Computed values

optB88-vdW run on WMoP2I2 (space group Pmc21), at 4 GPa finished: theoretical band gap = 0.00 eV